second saddle point on the path by which HF and H₃O⁺ together cleave the Y–O bond of the Y₂O₃ model compound Y(OH)₂(H₂O)-OY(OH)₂(H₂O) in water, 3 further explicit waters, etchant at 1 mol/L, its parts already together, a path on which the metal first binds the new group; at this point: Y-O breaks by B3LYP-D4/C-PCM => Y–O distance to the leaving group 3.235 Å, magnitude of the imaginary vibrational frequency 106 cm^-1